Task: estimate the ωB97X-D3(BJ) result for the gas-phase protolysis Ga(OH)2F + H2O → Ga(OH)3 + HF.
Answer: Ga-F distance (reacting bond in the first reactant) 1.76 Å, Ga-F Mayer bond order (reacting bond in the first reactant) 0.98, Hirshfeld charge on the Ga in the first reactant 0.73 e, H-O distance (reacting bond in the second reactant) 0.96 Å and H-O Mayer bond order (reacting bond in the second reactant) 1.00

Task: estimate the rev-vdW-DF2//r²SCAN+rVV10 result for the etch step (*O)3Si(OH) + HF(g) + H2O(g) → (*O)2SiF(OH) + *OH + H2O(g) (HF breaking the Si-O back bond, with H2O as the proton's relay) on amorphous SiO2 terminated by -OSi(CH₃)₃ at 2.1 nm⁻² and -OH at 2.1 nm⁻² (four-coordinate Si site, Si-O = 1.60/1.61/1.62/1.65 Å in the initial state, 1.61 Å bond dissociates, 1.45 nm² periodic cell) (remark: r2SCAN+rVV10 missed its lab check on barriers; a higher saddle may lie on the way; a lower path may exist; one patch of a glass that a learned potential made; one site of one small amorphous model; the product is barely a minimum).
Answer: reverse barrier (from the adsorbed products) 0.02 eV

Task: estimate the r2SCAN result for B(Ga)–Li(Ga) in wurtzite gallium mononitride (charge -2, C1 symmetry, local vibrational mode: the 6th highest of 8 found about its light atoms, in a phonon gap) (remark: further local modes may be missing).
Answer: share of the mode's kinetic energy (on an N 1.70 Å from the defect's B) 0.17, share of the mode's kinetic energy (on the defect's B) 0.17, share of the mode's kinetic energy (on an N 1.69 Å from the defect's B) 0.15, share of the mode's kinetic energy (on an N 1.55 Å from the defect's B) 0.12 and share of the mode's kinetic energy (on an N 1.72 Å from the defect's B) 0.11

Task: estimate the r2SCAN result for manganese diffusing by the vacancy mechanism in Al1 Mo3 (Pm-3n) (substituting for Mo, as a complex with a vacant Mo site) (remark: not checked against measurements; an upper bound; activation energies built on it missed their lab check).
Answer: migration barrier (along [010]) 3.36 eV, upper bound on the migration barrier (in all three dimensions) 3.41 eV and top of the highest hop in which the guest moves (above the lowest guest-vacancy pair) 2.50 eV

Task: estimate the r²SCAN+rVV10 result for OH on S's site in free-standing monolayer SnS (puckered) (remark: not checked against measurements).
Answer: formation energy when neutral (from O2 gas, H2 gas and α-S) -0.74 eV

Task: estimate the harmonic transition-state theory on optB88-vdW//rev-vdW-DF2 result for the reaction CH3OH* → CH3* + OH* on Ru(10-15) precovered with 2.2 tmm per nm² (1.35 nm² cell, tmm: trimethylenemethane) (remark: the same calculation in rev-vdW-DF2 missed its lab check on clean surfaces' barriers; the layer rearranges into a lower form than its reference; the layer has a lower arrangement that the search missed; counts from the reactant's rearranged layer; the search may have missed a lower arrangement of the layer).
Answer: log10 of the forward rate constant in s⁻¹ (200 °C) -2.0, log10 of the forward rate constant in s⁻¹ (300 °C) 0.5 and log10 of the forward rate constant in s⁻¹ (400 °C) 2.3

Q: What does r²SCAN + T-matrix and Boltzmann transport give for the point defect Ca(C) in 3C-carborundum (off-centre Ca configuration with q = +2, phonon–electron scattering omitted) (remark: this method missed its lab check on dopants that give free carriers; the defect's scattering is probably a little low; may not be converged in the phonon mesh; rough, as it's largely extrapolated to long waves)?
A: The lattice thermal conductivity at 300 K (1e21 defects/cm³) is 76.7 W/(m K).

Q: What does DD-RSH-CAM give for the point defect Sr(Ge) in rutile germanium(IV) oxide (remark: a charge may not be stable)?
A: The emission width at 300 K (electron capture at charge -1) is 0.83 eV.

Task: estimate the HSE06 ΔSCF on r²SCAN geometries result for a Ga atom (with a share of the trapped electrons; neighbours O at 1.88, 1.90 and 1.94 Å; nearest metal In at 2.86 Å; 1.31 Å from the defect) at an O vacancy (charge 0; the missing O was bonded to 2 In and 2 Ga; nearest metals Ga at 1.3 Å, In at 1.9 Å, In at 2.2 Å, Ga at 2.6 Å and Ga at 3.6 Å) in a-InGaO (In:Ga = 1:1) (remark: not checked against measurements; a learned potential made the glass).
Answer: core-level Ga 2p binding-energy shift (relative to its element's mean in the defect-free film) -0.97 eV

Q: What does PBEsol give for an isolated Hf adatom at the A step of stepped Rh(111) (square microfacet) (remark: the same calculation in r2SCAN+rVV10 missed its lab check on metal adatoms)?
A: The adsorption energy at the step's foot, from the free atom (negative if bound) is -9.415 eV.

Task: estimate the binary-encounter-Bethe (BEB) theory on G0W0 levels//ωB97X-D3(BJ) result for gaseous CF2CFCF2 (name: pentafluoroallyl radical) (remark: not checked against measurements).
Answer: electron energy at the peak of the ionization cross section 110 eV

Q: What does rev-vdW-DF2 give for CF3C(O)CC(CF)O* → CC(O)CC(CF3)O* + F* on θ-CuAl2(101) (Al/Cu-terminated)?
A: The C-F distance in the transition state (breaking bond) is 1.76 Å, the magnitude of the transition state's imaginary frequency (rigid slab) is 264 cm-1, the net Bader charge on the adsorbate in the transition state is -3.32 e and the zero-point correction to the forward barrier is -0.06 eV.

Task: estimate the rev-vdW-DF2 result for the formation of W* and Cl* from WCl* on Si-terminated tetragonal WSi2(112) precovered with 4.8 × 10¹⁴ I atoms/cm² (simulation cell of 1.24 nm² in the surface plane) (remark: this method missed its lab check on clean surfaces' barriers; the surface itself rearranges; the layer rearranges into a higher form than its reference, and a lower one may exist; the saddle has no imaginary mode on a rigid slab).
Answer: reverse activation barrier from the separately adsorbed products 0.30 eV

Q: What does r²SCAN (VASP) give for N on Ge's site at the coherent twin boundary on (111) in Ge (Fd-3m) (charge 0, with its carrier, as in a heavily doped crystal)?
A: The Bader charge of N (on the site nearest the fault plane) is -1.2 e, the shortest N-Ge distance (on the site nearest the fault plane) is 2.131 Å, the displacement of N off its site (on the site nearest the fault plane) is 0.01 Å, the Bader charge of N (far from the fault) is -1.2 e, the shortest N-Ge distance (far from the fault) is 2.128 Å and the displacement of N off its site (far from the fault) is 0.01 Å.

Q: What does RPBE on rescaled r²SCAN geometries give for the Co_Cu–Mn_Cu defect pair in copper (Fm-3m) (108-atom host supercell) (remark: not checked against measurements; only an order of magnitude, with no vibrational entropy)?
A: The log10 of the equilibrium pairing constant (the pairs' concentration over the product of the lone atoms', all per host atom, in dilute solution at 100 °C) is 3.2 and the log10 of the equilibrium pairing constant (the pairs' concentration over the product of the lone atoms', all per host atom, in dilute solution at 400 °C) is 2.4.

Task: estimate the LAK on r²SCAN geometries result for an In atom (neighbours O at 2.09, 2.14, 2.15, 2.18, 2.41 and 2.48 Å; nearest metal Ga at 3.06 Å; 5.03 Å from the defect) at an O vacancy holding one H (charge 0; as H on metal; the missing O was bonded to 1 In, 1 Ga and 1 Zn; nearest metals Ga at 1.9 Å, Zn at 2.0 Å, In at 2.1 Å, In at 3.2 Å and In at 3.2 Å) in amorphous InGaZnO_x (In/Ga/Zn molar ratio 2/3/1) (remark: a learned potential made the glass; it may ionize in a larger cell; this form is never the stable one in HSE06).
Answer: net s spin on the atom (in its PAW sphere) 0.002 electrons, net p spin on the atom (in its PAW sphere) 0.000 electrons and net d spin on the atom (in its PAW sphere) 0.000 electrons

Task: estimate the ωB97X-D3(BJ) result for the gas-phase ligand metathesis Ti(N(CH3)2)4 + BCl3 ⟶ Ti(N(CH3)2)3Cl + BCl2N(CH3)2.
Answer: activation entropy at 298 K and 1 bar (from separated reactants, singlet path) -215.6 J/(mol K) and zero-point contribution to the activation enthalpy (from separated reactants, singlet path) 14.6 kJ/mol

Q: What does ωB97X-D3(BJ) give for the gas-phase oxidative addition Ru(CH2CHCHCH2)(CO)2 + CH3CH2I → Ru(CH2CHCHCH2)(C2H5)I(CO)2 (remark: the path may end in a higher isomer of the product)?
A: The Hirshfeld charge on the Ru in the product is 0.31 e.

Q: What does RPBE//r²SCAN+rVV10 give for the etch step *Zn + *OH + HF(g) + H2O(g) → *Zn-F + H2O(g) + H2O(g) (HF turning OH into H2O, with H2O as the proton's relay) on ZnO(0001) (wurtzite), hydroxylated with 5.6 bridging OH/nm² (periodic slab with a lateral area of 1.08 nm²) (remark: not checked against measurements; a better way to the gas may need less; other bonds change too; the polar slab has an unscreened field)?
A: The desorption energy of both gaseous products is 1.50 eV.

Q: What does r²SCAN+rVV10 give for isolated Cd atom on defective free-standing ML 1T-HfSe2 (one V_Se, upper Se sublayer) (adsorbed from above) (remark: this method missed its lab check)?
A: The height above the sheet's mid-plane is 1.83 Å.

Q: What does HSE06 give for Zr on Y's site next to a vacancy of Y in cubic Y2O3 (Ia-3) (charge -1, spin 1/2, on the Y site with 6 O at a mean 2.28 Å and the Y site with 6 O at a mean 2.28 Å, about C1 symmetry, nucleus: O with 3 Y at 2.15 to 2.20 Å, 3.19 Å from the atom with the most spin) (remark: this charge is never the stable one)?
A: The isotropic ¹⁷O hyperfine coupling a is -3.15 MHz, the axial ¹⁷O hyperfine coupling b (A∥ = a + 2b) is -3.92 MHz, the quadrupole coupling eQVzz/h of ¹⁷O is -1.43 MHz, the field-gradient asymmetry η is 0.09, the net spin on the atom (in its Voronoi cell) is 0.022 electrons and the net s spin on the atom (in its PAW sphere) is 0.001 electrons.

Task: estimate the r2SCAN result for N(O)–Zn(Ga) in monoclinic gallium sesquioxide (charge +2, at a 4-fold site of Ga and a 3-fold site of O, C1 symmetry, local vibrational mode: the only one, mainly a stretch of O-N) (remark: its lab check passed, but had no case like this).
Answer: isotope shift of the harmonic wavenumber (¹⁵N in place of ¹⁴N at the defect's N) -24.3 cm-1 and isotope shift of the harmonic wavenumber (¹⁸O in place of ¹⁶O at an O 1.27 Å from the defect's N) -32.6 cm-1

Q: What does r²SCAN+rVV10 on rescaled r²SCAN geometries give for B trapped at a vacancy of Si in CoSi2 (Fm-3m) (B next to 4 Co and 3 Si, including the vacancy's formation, B taken from α-rhombohedral B, removed Si referred to the pure element) (remark: not checked against measurements)?
A: The solution energy (without zero-point energy) is 1.83 eV.

Task: estimate the HSE06//r²SCAN+rVV10 result for the removal of one surface atom as In(g) on initially clean InP(110) after adsorption of 16.3 O atoms per nm² (lateral cell area of 1.47 nm²) (remark: not checked against measurements; a rebuilt layer, which a real surface needn't reach; an upper bound).
Answer: removal energy (at the easiest site found, with any ligands taken from the surface) 6.86 eV

Task: estimate the rev-vdW-DF2 result for an ordered monolayer of the thiol C7H8S (R-SH → RS* + ½ H2, R = benzyl) on pristine (111) facet of Al (molecular coverage 4.15 nm⁻², 2 per periodic cell) (remark: not checked against measurements).
Answer: work function of the uncoated surface 4.23 eV

Task: estimate the B3LYP-D4/C-PCM result for the intermediate in the aqueous cleavage of the Si-C bond of Si(OH)2F-CH2SiH3 (a cluster model of SiC or SiCO) by F⁻ with NH4⁺ (3 further explicit waters, etchant at 1 mol/L, its parts already together, associative path; at this point: adduct).
Answer: Si-C distance (bond to the leaving group) 1.874 Å

Task: estimate the optB88-vdW//rev-vdW-DF2 result for the reaction Ti(C6H6)2* → Ti(cyclo[CCHCHCHCHCH])(C6H6)* + H* on Si/Ti-terminated C54-TiSi2(131) (axes a < b < c) (remark: this method puts whole depositions too far uphill).
Answer: reaction energy (each species adsorbed separately) -1.58 eV

Task: estimate the r2SCAN result for interstitial H in amorphous In-Hf-Zn oxide (In:Hf:Zn = 3:1:2) (145-atom sample no. 4, Fermi level at the conduction band minimum, against ½H2) (remark: a learned potential made the glass; not checked against measurements).
Answer: formation energy at the most stable site (charge +1) -0.98 eV and formation energy at the most stable site (charge -1, counting only the hydride at -1) 0.31 eV

Task: estimate the HSE06-D3(BJ)//r²SCAN+rVV10 result for the reaction O-AlMe2* + H2O → O-AlMe(OH)* + CH4 (co-reactant's ligand exchange; following O-H* + AlMe3 → O-AlMe2* + CH4; the grafted Al is bonded to two O and one OH of the surface) on hydroxylated monoclinic HfO2(001), with 7.6 bridging OH per nm² (periodic cell with a 1.06 nm² cross section) (remark: not checked against measurements).
Answer: adsorption energy before reaction (negative if bound) -1.00 eV, reaction energy (from the separated reactants to the separated products) -1.46 eV, reaction energy (from the separated reactants to the separated products, at the best site found) -2.41 eV, reaction energy (from the separated reactants to the adsorbed products, before desorption) -1.73 eV and desorption energy of the gaseous product 0.27 eV

Q: What does HSE06 give for interstitial O in amorphous InGaZnO4 of low density (5.53 g/cm³) (at a site where it rests at charge 0 as a peroxide ion, with O bonded to Ga at 1.87 Å, Zn at 1.95 Å, and O bonded to Zn at 1.96 Å, Zn at 2.19 Å) (remark: a learned potential made the glass; not checked against measurements, and a related check on crystals missed; a single hole may be bound too weakly; one site in one model; includes a lasting rearrangement of the glass)?
A: The transition level below conduction band (0/-1) is 1.52 eV and the transition level above valence band (0/-1) is 1.09 eV.

Task: estimate the PBE0-D3(BJ)/SMD//B3LYP-D4 result for the splitting of the B–O bond of B(OH)2-OSi(OH)3 (a molecular model of borosilicate glass) on reaction with HF in water (cluster-continuum, 1 added explicit waters, etchant at 1 M, addition–elimination via an adduct) (remark: this method missed its lab check).
Answer: Gibbs energy barrier at 25 °C (largest rise from the reactants or any minimum reached first) 68.9 kJ/mol and log10 of the Eyring rate per bond in s⁻¹ (25 °C, 1 mol/L of etchant) 0.7

Q: What does rev-vdW-DF2 give for SiH(CH3)3 adsorbate on Ir(111) with a preadsorbed Me-amd density of 2.5 nm⁻² (1.61 nm² cell, Me-amd: N,N'-dimethylacetamidinate)?
A: The net Bader charge on the adsorbate is -0.03 e, the work function change on adsorption is 0.19 eV and the highest harmonic wavenumber of the adsorbate is 3013 cm-1.